When the gas-phase dissociative ionization e⁻ + La(NMe2)2(OH) → La(NMe2)2 + OH⁺ + 2 e⁻ is calculated with CCSD(T)//ωB97X-D3(BJ) (remark: not checked against measurements), the thermodynamic threshold (T = 0 K) is 18.08 eV.

When the gas-phase dissociative electron attachment e⁻ + BMe2(CH2tBu) → BMe(CH2tBu) + CH3⁻ is calculated with CCSD(T)//ωB97X-D3(BJ) (remark: not checked against measurements), the thermodynamic threshold (T = 0 K) is 4.23 eV.

We ran ωB97M-V//ωB97X-D3(BJ) on the gas-phase dissociative electron attachment e⁻ + MgPh2 → MgPh + Ph⁻ (remark: not checked against measurements) and found that its thermodynamic threshold (T = 0 K) is 2.03 eV.

We ran PBE0-D3(BJ)//ωB97X-D3(BJ) on the gas-phase dissociative electron attachment e⁻ + ZrH(iPr)3 → Zr(iPr)3⁻ (rearranged) + H (remark: not checked against measurements) and found that its thermodynamic threshold (T = 0 K) is 2.83 eV.

When the gas-phase dissociative electron attachment e⁻ + Mo(EtCp) → Mo + EtCp⁻ is calculated with CCSD(T)//ωB97X-D3(BJ) (remark: not checked against measurements), the thermodynamic threshold (T = 0 K) is 0.58 eV.

We ran B2GP-PLYP-D3(BJ)//ωB97X-D3(BJ) on the gas-phase dissociative ionization e⁻ + SbH(tBu)2 → SbH(tBu)⁺ (rearranged) + tBu + 2 e⁻ (remark: not checked against measurements) and found that its thermodynamic threshold (T = 0 K) is 9.55 eV.

When the gas-phase dissociative electron attachment e⁻ + InMe3(C2H4) → InMe2(C2H4)⁻ (as loosely held pieces) + CH3 is calculated with PBE0-D3(BJ)//ωB97X-D3(BJ) (remark: not checked against measurements), the thermodynamic threshold (T = 0 K) is 1.60 eV.

We ran r2SCAN-D4//ωB97X-D3(BJ) on the gas-phase ion-pair formation e⁻ + Co(CO)(NO)(PMe3) → Co(CO)(NO)⁻ + PMe3⁺ + e⁻ (remark: not checked against measurements) and found that its thermodynamic threshold (T = 0 K) is 7.91 eV.

When the gas-phase electron-impact dissociative ionization (MgF2)2 + e⁻ → MgF2⁺ + MgF2 + 2e⁻ is calculated with CCSD(T)//ωB97X-D3(BJ) (remark: not checked against measurements), the thermodynamic threshold (T = 0 K) is 15.59 eV.

We ran ωB97M-V//ωB97X-D3(BJ) on the gas-phase dissociative electron attachment e⁻ + TiCl3(dmae) → TiCl2(dmae)⁻ + Cl (dmae: 2-dimethylaminoethoxo) (remark: not checked against measurements; far from the other functionals) and found that its thermodynamic threshold (T = 0 K) is 2.43 eV.

We ran r2SCAN-D4//ωB97X-D3(BJ) on the gas-phase dissociative electron attachment e⁻ + Y(NMe2)3 → Y(NMe2)2 + NMe2⁻ (remark: not checked against measurements) and found that its thermodynamic threshold (T = 0 K) is 2.87 eV.

We ran CCSD(T)//ωB97X-D3(BJ) on the gas-phase dissociative electron attachment e⁻ + CoCp(OH2) → Co(OH2) + Cp⁻ (remark: not checked against measurements; some of this molecule's thresholds have a large triples correction) and found that its thermodynamic threshold (T = 0 K) is 1.89 eV.

When the gas-phase ion-pair formation e⁻ + Co(NH2)(chd) → Co(NH2)⁻ + chd⁺ + e⁻ (chd: 1,3-cyclohexadiene) is calculated with CCSD(T)//ωB97X-D3(BJ) (remark: not checked against measurements; a ground state's spin is unsure; spin-contaminated), the thermodynamic threshold (T = 0 K) is 9.38 eV.

When the gas-phase dissociative ionization e⁻ + La(OH)(OiPr)2 → La(OH)(OiPr)⁺ + OiPr + 2 e⁻ is calculated with r2SCAN-D4//ωB97X-D3(BJ) (remark: not checked against measurements), the thermodynamic threshold (T = 0 K) is 9.26 eV.

We ran B2GP-PLYP-D3(BJ)//ωB97X-D3(BJ) on the gas-phase ion-pair formation e⁻ + Hf(allyl)(NMe2)3 → Hf(NMe2)3⁺ + allyl⁻ + e⁻ (remark: not checked against measurements) and found that its thermodynamic threshold (T = 0 K) is 7.76 eV.

We ran r2SCAN-D4//ωB97X-D3(BJ) on the gas-phase dissociative ionization e⁻ + Sn(OEt)4 → Sn(OEt)3 + OEt⁺ (rearranged) + 2 e⁻ (remark: not checked against measurements) and found that its thermodynamic threshold (T = 0 K) is 9.30 eV.

When the gas-phase ion-pair formation e⁻ + AsMe2(NEt2) → AsMe(NEt2)⁺ + CH3⁻ + e⁻ is calculated with r2SCAN-D4//ωB97X-D3(BJ) (remark: not checked against measurements), the thermodynamic threshold (T = 0 K) is 8.66 eV.

We ran ωB97M-V//ωB97X-D3(BJ) on the gas-phase dissociative ionization e⁻ + LaH(OiPr)2 → La(OiPr)2 + H⁺ + 2 e⁻ (remark: not checked against measurements) and found that its thermodynamic threshold (T = 0 K) is 16.33 eV.

When the gas-phase ion-pair formation e⁻ + SePhCl → SePh⁺ + Cl⁻ + e⁻ is calculated with ωB97M-V//ωB97X-D3(BJ) (remark: not checked against measurements), the thermodynamic threshold (T = 0 K) is 7.15 eV.

We ran ωB97M-V//ωB97X-D3(BJ) on the gas-phase ion-pair formation e⁻ + Ge(hmds)(OH) → Ge(hmds)⁺ + OH⁻ + e⁻ (hmds: bis(trimethylsilyl)amido) (remark: not checked against measurements) and found that its thermodynamic threshold (T = 0 K) is 8.30 eV.

When the gas-phase dissociative ionization e⁻ + SbH(tBu)2 → Sb(tBu)2 + H⁺ + 2 e⁻ is calculated with PBE0-D3(BJ)//ωB97X-D3(BJ) (remark: not checked against measurements), the thermodynamic threshold (T = 0 K) is 16.38 eV.

We ran ωB97M-V//ωB97X-D3(BJ) on the gas-phase dissociative ionization e⁻ + MgCp(vinyl) → Mg(vinyl) + Cp⁺ + 2 e⁻ (remark: not checked against measurements) and found that its thermodynamic threshold (T = 0 K) is 12.00 eV.

We ran ωB97M-V//ωB97X-D3(BJ) on the gas-phase dissociative ionization e⁻ + W(vtms)(CO)4 → W(CO)4 + SiMe3(vinyl)⁺ + 2 e⁻ (vtms: vinyltrimethylsilane) (remark: not checked against measurements) and found that its thermodynamic threshold (T = 0 K) is 11.20 eV.

When the gas-phase dissociative ionization e⁻ + SiF2(NMe2) → SiF2 + NMe2⁺ (rearranged) + 2 e⁻ is calculated with ωB97M-V//ωB97X-D3(BJ) (remark: not checked against measurements), the thermodynamic threshold (T = 0 K) is 7.61 eV.

We ran r2SCAN-D4//ωB97X-D3(BJ) on the gas-phase dissociative ionization e⁻ + Cu(acac)(C2Me2) → Cu(acac)⁺ + MeC≡CMe + 2 e⁻ (C2Me2: 2-butyne, acac: acetylacetonato) (remark: not checked against measurements; the double hybrid and the other functionals disagree) and found that its thermodynamic threshold (T = 0 K) is 9.29 eV.

When the gas-phase dissociative ionization e⁻ + SeCl(OtBu) → SeCl⁺ + OtBu + 2 e⁻ is calculated with ωB97M-V//ωB97X-D3(BJ) (remark: not checked against measurements), the thermodynamic threshold (T = 0 K) is 11.69 eV.

When the fragmentation of an isolated Pt(CO)3(PH3) molecule into Pt(CO)3⁻ and PH3 upon electron attachment is calculated with CCSD(T)//ωB97X-D3(BJ) (remark: not checked against measurements), the thermodynamic threshold (T = 0 K) is -0.57 eV.

When the gas-phase dissociative electron attachment e⁻ + CrO2Et2 → CrO2Et + C2H5⁻ is calculated with r2SCAN-D4//ωB97X-D3(BJ) (remark: not checked against measurements; the double hybrid and the other functionals disagree), the thermodynamic threshold (T = 0 K) is 2.40 eV.

We ran ωB97M-V//ωB97X-D3(BJ) on the gas-phase dissociative electron attachment e⁻ + CoCp(PMe3) → CoCp⁻ + PMe3 (remark: not checked against measurements; a structure keeps a stray imaginary mode) and found that its thermodynamic threshold (T = 0 K) is 1.21 eV.

When the gas-phase dissociative ionization Sb(tBu)Cl2 + e⁻ → SbCl2⁺ + tBu + 2 e⁻ is calculated with B2GP-PLYP-D3(BJ)//ωB97X-D3(BJ) (remark: not checked against measurements), the thermodynamic threshold (T = 0 K) is 10.55 eV.

When the gas-phase dissociative electron attachment e⁻ + SiF3(iPr-amd) → SiF3 + iPr-amd⁻ (iPr-amd: N,N'-diisopropylacetamidinato) is calculated with r2SCAN-D4//ωB97X-D3(BJ) (remark: not checked against measurements), the thermodynamic threshold (T = 0 K) is 2.68 eV.

We ran CCSD(T)//ωB97X-D3(BJ) on the gas-phase dissociative ionization e⁻ + ZrCpF2 → ZrCpF + F⁺ + 2 e⁻ (remark: not checked against measurements) and found that its thermodynamic threshold (T = 0 K) is 24.05 eV.